rhombohedral BaGa2HfO6 (space group R-3, No. 148); DFT (r2SCAN); volume 15.0 A^3/atom
tetragonal Ni5Ag2Sn (space group I4/mmm, No. 139); SevenNet-0 (machine-learned potential); wavenumber of the lowest-lying optical phonon at the Brillouin zone centre (negative if imaginary) 77.11 cm⁻¹